[PBEsol Born-Oppenheimer dynamics] Tl knocked out of GaSb at +2% strain: displacement threshold = 5.60 eV